First-principles data

Q: What does HSE06 give for a chlorine-for-oxygen substitution next to a fluorine-for-oxygen substitution in monoclinic zirconium oxide [No. 14] (in its lowest form at each charge) (remark: not checked against measurements)?
A: The change in charged-state formation energy at EF = VBM, q = +2, hydrostatic ΔV/V = -1.5% is 69 meV, the change in charged-state formation energy at EF = VBM, q = +2, hydrostatic ΔV/V = +1.5% is -132 meV, the E_form(ε_biax = -2%) − E_form(ε_biax = 0), (001) plane, q = +2, EF = EV is 361 meV, the E_form(ε_biax = +2%) − E_form(ε_biax = 0), (001) plane, q = +2, EF = EV is -414 meV, the ΔEf (q = +2, EF = E_VBM) at -1% strain under uniaxial stress along [100] is -50 meV and the ΔEf (q = +2, EF = E_VBM) at +1% strain under uniaxial stress along [100] is 34 meV.

Task: estimate the HSE06 result for interstitial H in Cu2O [Pn-3m] (in its lowest form at each charge) (remark: not checked against measurements).
Answer: change in charged-state formation energy at EF = VBM, q = +1, hydrostatic ΔV/V = -1.5% 92 meV, change in charged-state formation energy at EF = VBM, q = +1, hydrostatic ΔV/V = +1.5% -118 meV, change in defect formation energy at -2% biaxial strain in the (001) plane, most favorable orientation, charge state +1, Fermi level at the VBM 79 meV, change in defect formation energy at +2% biaxial strain in the (001) plane, most favorable orientation, charge state +1, Fermi level at the VBM 4 meV, formation enthalpy change of the defect in charge state +1 with uniaxial loading along [110] to -1% strain, preferred orientation, Fermi energy at the valence-band edge 22 meV and formation enthalpy change of the defect in charge state +1 with uniaxial loading along [110] to +1% strain, preferred orientation, Fermi energy at the valence-band edge -1 meV

Task: estimate the HSE06 result for an arsenic-for-silicon substitution next to the hydrogen interstitial in quartz (silicon dioxide) [No. 154] (in its lowest form at each charge) (remark: the pair may not be bound; not checked against measurements).
Answer: change in charged-state formation energy at EF = VBM, q = -2, hydrostatic ΔV/V = -1.5% 91 meV, change in charged-state formation energy at EF = VBM, q = -2, hydrostatic ΔV/V = +1.5% -99 meV, E_form(ε_biax = -2%) − E_form(ε_biax = 0), (001) plane, q = -2, EF = EV 193 meV, formation enthalpy change of the defect in charge state -2 with uniaxial loading along [100] to -1% strain, preferred orientation, Fermi energy at the valence-band edge 25 meV and formation enthalpy change of the defect in charge state -2 with uniaxial loading along [100] to +1% strain, preferred orientation, Fermi energy at the valence-band edge -111 meV

Q: What does HSE06 give for the gallium vacancy in gallium(III) nitride (in its lowest form at each charge) (remark: not checked against measurements)?
A: The change in charged-state formation energy at EF = VBM, q = -1, hydrostatic ΔV/V = -1.5% is 56 meV, the change in charged-state formation energy at EF = VBM, q = -1, hydrostatic ΔV/V = +1.5% is -73 meV, the E_form(ε_biax = -2%) − E_form(ε_biax = 0), (001) plane, q = -1, EF = EV is -51 meV, the E_form(ε_biax = +2%) − E_form(ε_biax = 0), (001) plane, q = -1, EF = EV is -256 meV, the formation enthalpy change of the defect in charge state -1 with uniaxial loading along [100] to -1% strain, preferred orientation, Fermi energy at the valence-band edge is -38 meV and the formation enthalpy change of the defect in charge state -1 with uniaxial loading along [100] to +1% strain, preferred orientation, Fermi energy at the valence-band edge is -51 meV.

Q: What does HSE06 give for a boron-for-carbon substitution next to a boron-for-silicon substitution in 4H-carborundum [No. 186] (in its lowest form at each charge) (remark: not checked against measurements)?
A: The hydrostatic strain-induced shift in formation energy for charge state q = 0 at ΔV/V = -1.5% is -4 meV, the hydrostatic strain-induced shift in formation energy for charge state q = 0 at ΔV/V = +1.5% is -2 meV, the change in defect formation energy at -2% biaxial strain in the (001) plane for charge state 0 is -91 meV, the change in defect formation energy at +2% biaxial strain in the (001) plane for charge state 0 is -30 meV, the strain-induced shift in formation energy for the lowest-energy defect orientation, uniaxial stress along [100], -1% strain, q = 0 is -24 meV and the strain-induced shift in formation energy for the lowest-energy defect orientation, uniaxial stress along [100], +1% strain, q = 0 is -6 meV.

Task: estimate the PBEsol result for a scandium-for-nickel substitution in B2 nickel monoaluminide [No. 221] (remark: not checked against measurements).
Answer: formation energy relative to the unstrained crystal at -1.5% hydrostatic volume strain 223 meV, formation energy relative to the unstrained crystal at +1.5% hydrostatic volume strain -218 meV, E_f(ε) − E_f(0) for biaxial strain ε = -2% in the (001) plane 144 meV, E_f(ε) − E_f(0) for biaxial strain ε = +2% in the (001) plane -269 meV, formation energy change ΔE_form (uniaxial stress ∥ [100], -1% strain) 24 meV and formation energy change ΔE_form (uniaxial stress ∥ [100], +1% strain) -37 meV

Task: estimate the HSE06 result for the boron interstitial in monoclinic hafnium dioxide [No. 14] (in its lowest form at each charge) (remark: not checked against measurements).
Answer: change in charged-state formation energy at EF = VBM, q = +3, hydrostatic ΔV/V = -1.5% 113 meV, change in charged-state formation energy at EF = VBM, q = +3, hydrostatic ΔV/V = +1.5% -166 meV, E_form(ε_biax = -2%) − E_form(ε_biax = 0), (001) plane, q = +3, EF = EV -126 meV, E_form(ε_biax = +2%) − E_form(ε_biax = 0), (001) plane, q = +3, EF = EV -90 meV, ΔEf (q = +3, EF = E_VBM) at -1% strain under uniaxial stress along [100] -87 meV and ΔEf (q = +3, EF = E_VBM) at +1% strain under uniaxial stress along [100] 71 meV

Task: estimate the HSE06 result for the fluorine interstitial in elemental silicon (in its lowest form at each charge).
Answer: change in charged-state formation energy at EF = VBM, q = +1, hydrostatic ΔV/V = -1.5% 128 meV, change in charged-state formation energy at EF = VBM, q = +1, hydrostatic ΔV/V = +1.5% -124 meV, change in defect formation energy at -2% biaxial strain in the (001) plane, most favorable orientation, charge state +1, Fermi level at the VBM 306 meV, change in defect formation energy at +2% biaxial strain in the (001) plane, most favorable orientation, charge state +1, Fermi level at the VBM -42 meV, formation enthalpy change of the defect in charge state +1 with uniaxial loading along [110] to -1% strain, preferred orientation, Fermi energy at the valence-band edge 78 meV and formation enthalpy change of the defect in charge state +1 with uniaxial loading along [110] to +1% strain, preferred orientation, Fermi energy at the valence-band edge -54 meV

Q: What does HSE06 give for O on N's site next to Si on Al's site in wurtzite AlN [P63mc] (in its lowest form at each charge) (remark: not checked against measurements)?
A: The hydrostatic strain-induced shift in formation energy for charge state q = 0 at ΔV/V = -1.5% is 45 meV, the hydrostatic strain-induced shift in formation energy for charge state q = 0 at ΔV/V = +1.5% is -47 meV, the change in defect formation energy at -2% biaxial strain in the (001) plane for charge state 0 is 34 meV, the change in defect formation energy at +2% biaxial strain in the (001) plane for charge state 0 is -148 meV, the strain-induced shift in formation energy for the lowest-energy defect orientation, uniaxial stress along [100], -1% strain, q = 0 is -45 meV and the strain-induced shift in formation energy for the lowest-energy defect orientation, uniaxial stress along [100], +1% strain, q = 0 is -60 meV.

Task: estimate the HSE06 result for S on O's site in MgO [Fm-3m] (in its lowest form at each charge) (remark: not checked against measurements).
Answer: change in charged-state formation energy at EF = VBM, q = +2, hydrostatic ΔV/V = -1.5% 331 meV, change in charged-state formation energy at EF = VBM, q = +2, hydrostatic ΔV/V = +1.5% -324 meV, change in defect formation energy at -2% biaxial strain in the (001) plane, most favorable orientation, charge state +2, Fermi level at the VBM 703 meV, change in defect formation energy at +2% biaxial strain in the (001) plane, most favorable orientation, charge state +2, Fermi level at the VBM -540 meV, formation enthalpy change of the defect in charge state +2 with uniaxial loading along [110] to -1% strain, preferred orientation, Fermi energy at the valence-band edge 106 meV and formation enthalpy change of the defect in charge state +2 with uniaxial loading along [110] to +1% strain, preferred orientation, Fermi energy at the valence-band edge -163 meV

Q: What does HSE06 give for the gallium vacancy next to the hydrogen interstitial in gallium(III) phosphide (in its lowest form at each charge) (remark: not checked against measurements)?
A: The hydrostatic strain-induced shift in formation energy for charge state q = 0 at ΔV/V = -1.5% is -30 meV, the hydrostatic strain-induced shift in formation energy for charge state q = 0 at ΔV/V = +1.5% is 12 meV, the ΔEf at -2% biaxial strain in the (001) plane, lowest-energy defect orientation, q = 0 is -111 meV, the ΔEf at +2% biaxial strain in the (001) plane, lowest-energy defect orientation, q = 0 is -45 meV, the strain-induced shift in formation energy for the lowest-energy defect orientation, uniaxial stress along [110], -1% strain, q = 0 is -35 meV and the strain-induced shift in formation energy for the lowest-energy defect orientation, uniaxial stress along [110], +1% strain, q = 0 is -16 meV.

Q: What does HSE06 give for Ti on In's site in zinc-blende InP [F-43m] (in its lowest form at each charge)?
A: The hydrostatic strain-induced shift in formation energy for charge state q = 0 at ΔV/V = -1.5% is -36 meV, the hydrostatic strain-induced shift in formation energy for charge state q = 0 at ΔV/V = +1.5% is 34 meV, the ΔEf at -2% biaxial strain in the (001) plane, lowest-energy defect orientation, q = 0 is -87 meV, the ΔEf at +2% biaxial strain in the (001) plane, lowest-energy defect orientation, q = 0 is 14 meV, the strain-induced shift in formation energy for the lowest-energy defect orientation, uniaxial stress along [110], -1% strain, q = 0 is -20 meV and the strain-induced shift in formation energy for the lowest-energy defect orientation, uniaxial stress along [110], +1% strain, q = 0 is 5 meV.